Simulation summary

r²SCAN + T-matrix and Boltzmann transport predicts that a Si substitutional on B in cubic BAs (charge state +1, free-carrier scattering neglected, defect concentration 1 × 10²⁰ cm⁻³) (remark: this method missed its lab check on dopants that give free carriers) has a lattice thermal conductivity κL at 200 K of 401 W/mK, a lattice thermal conductivity κL at 400 K of 249 W/mK and a lattice thermal conductivity κL at 600 K of 182 W/mK.
r²SCAN+rVV10 predicts that the etch step (*Si)CF3 + F2(g) → *SiF + CF4(g) (F2 breaking the last C-Si back bond; once the site has reacted with 2 F2; C in place of the reacting Si atom) on Si(100)-(2×1):F with one F per dimer atom (1.18 nm² slab model) (remark: not checked against measurements; may include the relief of strain in an etched pit) has a relative energy of the separated products (separated reactants = 0) of -6.61 eV.
PBE0-D3(BJ)/SMD//B3LYP-D4 with 12 explicit outer waters predicts that the aqueous equilibrium [GeF5(H2O)]⁻ + F⁻ ⇌ [GeF6]²⁻ + H2O (remark: the same calculation in ωB97M-V/SMD missed its lab check; the method's mean absolute error on like measurements is 2.2 log units) has a log10 of the association constant at 25 °C of 1.6.
PBE0-D3(BJ)//ωB97X-D3(BJ) gives the gas-phase EI fragmentation pathway Rh(OH)2 + e⁻ → [Rh(OH)]⁺ + OH + 2e⁻ (remark: not checked against measurements; a ground state's spin is unsure) a 0 K thermochemical threshold energy of 11.59 eV.
r²SCAN + Boltzmann transport with a constant mean free path predicts that MgCu2-type Al2Lu (r²SCAN geometry) (remark: not checked against measurements) has a Δρ⊥/ρ0 (orbital, averaged over three axes, Bλ = 100 T·nm) of 1.4 %, a Δρ⊥/ρ0 (orbital, averaged over three axes, Bλ = 1000 T·nm) of 42 %, a relative resistivity change from orbital motion in a longitudinal magnetic field, averaged over three axes at Bℓ = 100 T nm of 1.0 % and a relative resistivity change from orbital motion in a longitudinal magnetic field, averaged over three axes at Bℓ = 1000 T nm of 26 %.
r²SCAN + transition-state theory with a kT/h prefactor predicts that an N dangling bond (backed by three Ga) near the interface of Al2SiO5 on GaN(0001) (1.1 Å into the GaN from interface 2, the N face, (000-1), of GaN against Al2SiO5, total charge +1, reaction: among the atoms of N-H + H on an anion, a step that breaks N-H, Al-O, O-H, O-Al, Al-O and Al-O and forms N-H, Al-O, O-Al, Al-O, O-Al and O-H) (remark: one path at one site in one model; a more direct path may be much lower; an end point may not be fully relaxed; more than one step, with one saddle converged; not checked against measurements) has a zero-point-corrected log10 of the reverse reaction rate in s⁻¹ at 125 °C of -15.2 and a zero-point-corrected log10 of the reverse reaction rate in s⁻¹ at 400 °C of -3.5.
r2SCAN gives N interstitial migration in Ir (Fm-3m) (N in 3-fold Ir coordination at the rate-determining saddle point for three-dimensional diffusion) a ħω of N (softer of two modes perpendicular to the path, fixed host) of 89 meV and an energy ħω of the higher of the two N modes transverse to the diffusion path (frozen lattice) of 89 meV.
transition-state theory on r²SCAN+rVV10 predicts that the reaction Ru(EtCp)2 → C14H17Ru* + H* (by C-H scission; Ru(EtCp)2 = bis(ethylcyclopentadienyl)ruthenium) on bare Ru(0001) (1.01 nm² cell, gas at 10 Pa) (remark: this method missed its lab check on sticking probabilities; a higher saddle may lie on the way; assumes that the H is carried off; crowded by its periodic images; the adsorbed molecule has a nearly broken bond) has a log10(net TOF / s⁻¹) at 150 °C, without competing reactions of 4.2, a log10(net TOF / s⁻¹) at 250 °C, without competing reactions of 4.1, a log10(net TOF / s⁻¹) at 350 °C, without competing reactions of 4.1 and a log10(net TOF / s⁻¹) at 450 °C, without competing reactions of 4.1.